When Ge-Si bond breaking by F⁻(aq) in SiGe modeled as a GeH(SiH3)(OH)-SiH3 cluster (3 further explicit waters, etchant at 1 mol/L, direct path with no adduct) is calculated with ωB97M-V/C-PCM//B3LYP-D4 (remark: this method missed its lab check; the change with temperature is unreliable; ωB97M-V's barriers for Ge and SiGe are far above those from measured etch rates), the common logarithm of the transition-state theory (TST) rate per bond per second in 1 molar etchant at 80 °C is -8.0.

When the aqueous cleavage of the Si-O bond of Si(OSiH3)F2-OSiH3 (a cluster model of SiO2) by HF with acetic acid (3 further explicit waters, etchant at 1 mol/L, its parts already together, associative path) is calculated with ωB97M-V/C-PCM//B3LYP-D4 (remark: this method missed its lab check; the change with temperature is unreliable), the lg(k/s⁻¹) per bond from Eyring theory at 80 °C and c(preassociated etchant) = 1 mol/L is 2.9.

When HF-induced Si–H bond rupture in SiH3-H in aqueous media (3 further explicit waters, etchant at 1 mol/L, associative path) is calculated with LC-ωPBE-D3(BJ)/SMD//B3LYP-D4 (remark: this method missed its lab check; the change with temperature is unreliable), the common logarithm of the transition-state theory (TST) rate per bond per second in 1 molar etchant at 80 °C is -0.6.

When the aqueous cleavage of the Ge-O bond of GeF3-OSiH3 (a cluster model of SiGe's oxide) by H3PO4 (3 further explicit waters, etchant at 1 mol/L, associative path) is calculated with r²SCAN-D4/SMD//B3LYP-D4 (remark: this method missed its lab check; the change with temperature is unreliable), the common logarithm of the transition-state theory (TST) rate per bond per second in 1 molar etchant at 80 °C is 5.0 and the common logarithm of the transition-state theory (TST) rate per bond per second in 1 molar etchant at 160 °C is 6.0.

When the aqueous In(OH)2(H2O)-AsH2 + HBr reaction (In–As cleavage, InAs cluster model) (3 further explicit waters, etchant at 1 mol/L, its parts already together, a path on which the metal first binds the new group) is calculated with LC-ωPBE-D3(BJ)/SMD//B3LYP-D4 (remark: this method missed its lab check; the change with temperature is unreliable; the metal has fewer neighbors than in many solids, so may react far more easily than its film; the metal may hold too few waters; ωB97M-V's barriers on metals are below measured ones), the lg(k/s⁻¹) per bond from Eyring theory at 80 °C and c(preassociated etchant) = 1 mol/L is -0.2.

We ran LC-ωPBE-D3(BJ)/SMD//B3LYP-D4 on the aqueous cleavage of the Si-N bond of Si(NH2)3-NHSi(OH)3 (a cluster model of silicon nitride) by F⁻ (3 further explicit waters, etchant at 1 mol/L, associative path) (remark: this method missed its lab check; the change with temperature is unreliable; ωB97M-V's Si-N barriers are far below those from measured etch rates) and found that its common logarithm of the transition-state theory (TST) rate per bond per second in 1 molar etchant at 80 °C is 2.6.

We ran ωB97M-V/C-PCM//B3LYP-D4 on the aqueous cleavage of the Si-O bond of Si(OSi(OH)3)2F-OSi(OH)3 (a cluster model of SiO2) by OH⁻ (3 further explicit waters, etchant at 1 mol/L, associative path) (remark: this method missed its lab check; the change with temperature is unreliable) and found that its common logarithm of the transition-state theory (TST) rate per bond per second in 1 molar etchant at 80 °C is 3.9.

When hydrolytic Si–N scission mediated by aqueous HF in a Si(NH2)3-NH2 cluster representing silicon nitride (3 further explicit waters, etchant at 1 mol/L, associative path) is calculated with LC-ωPBE-D3(BJ)/SMD//B3LYP-D4 (remark: this method missed its lab check; the change with temperature is unreliable; ωB97M-V's Si-N barriers are far below those from measured etch rates), the common logarithm of the transition-state theory (TST) rate per bond per second in 1 molar etchant at 80 °C is 4.2.